Simulation summary

Compound  Symmetry  System  Method  Remark  Formation energy [eV/atom]
ordered LuTe0.5S0.5  R-3m  -  r2SCAN meta-GGA  -  -1.69
Mn2CuIn  F-43m  -  SevenNet-l3i5 (machine-learned potential)  -  0.27
Fe5Sn  P-3m1  -  DFT-LDA  doubtful: it includes the strain energy of another functional's geometry  0.09
AgCu4Sn  F-43m  -  HSE06 hybrid DFT  doubtful: it includes the strain energy of another functional's geometry  0.01
Ti7Ni  I4/mmm  -  MACE-MPA-0 (machine-learned potential)  -  -0.04
ordered W1.5Mo1.5Ni  P4mm  -  DFT (PBEsol)  -  0.13
Ga2AlN3  Cm  50% unlike-species pairs, Cm ordering  r2SCAN meta-GGA  -  -1.01
PuZn2  P6/mmm  -  DFT (PBEsol)  -  -0.31
Ge2Mg2STe3  P4/mmm  -  SevenNet-0 (machine-learned potential)  -  -0.50
La4H11F  Cm  -  DFT (PBEsol)  -  -0.90
Cs2AuRhCl6  Fm-3m  -  PET-OMat-S (machine-learned potential)  -  -1.21
Pt4Au3  R3  -  DFT (PBEsol)  -  0.06
PbZn7S7Se  P3m1  -  DFT (PBEsol)  -  -0.71
Sc3As2Te  P-3m1  -  DFT (PBEsol)  -  -1.39
Ba2SrHgO4  P2/m  -  DFT-LDA  doubtful: it includes the strain energy of another functional's geometry  -2.28
Ir2CoAl3  P4/mmm  -  HSE06 hybrid DFT  doubtful: it includes the strain energy of another functional's geometry  -1.01
Ti4MoSi3  Cmmm  -  DFT-LDA  doubtful: it includes the strain energy of another functional's geometry  -0.60
RbKCdO2  I4mm  -  mBEEF  -  -1.27
Sr2CuSb  Fm-3m  -  WC  -  -0.55
PdTe2O6F2  P-3  -  r²SCAN+rVV10  -  -0.90
Mg3Pt2Al4  C2/m  -  DFT (PBEsol)  -  -0.57
ordered CaAl1.5Ga2.5  P2  -  r²SCAN+SOC  -  -0.35
BaSrZn6In  P-3m1  P-3m1 order with 100% unlike pairs  BLYP  doubtful: it includes the strain energy of another functional's geometry  -0.23
Ga5NAs3P  R3m  -  DFT (PBEsol)  -  -0.20
ZrV6Mn2  C2/m  -  PET-OMat-S (machine-learned potential)  -  -0.07
Ga5Sb3N5As3  Pm  -  r2SCAN meta-GGA  -  0.22
Al2B2NAs3  Amm2  -  DFT (PBEsol)  -  0.03
LiTaRhTl  F-43m  -  r2SCAN meta-GGA  -  -0.17
Ag2CuIn2  I4mm  -  r²SCAN+rVV10  -  0.07
Sc2PBi  P63/mmc  -  PET-OMat-S (machine-learned potential)  -  -1.08
NiAg  Pmma  FM spin arrangement  optB88-vdW  doubtful: it includes the strain energy of another functional's geometry  0.28
Cd3MnS2Se2  R-3m  -  MACE-MPA-0 (machine-learned potential)  -  -0.48